First-principles data

Formula  System  Functional  Remark  Transition-state energy relative to that on the clean surface, both referenced to the gas phase [eV]
reaction cyclo[C(C)CCHC(CC)CHCH]* → CCHC(CC)CHCHCC* on Ru(0001) precovered with 9.8 O per nm²  1.02 nm² of surface per periodic cell  rev-vdW-DF2  this method missed its lab check on clean surfaces' barriers  3.74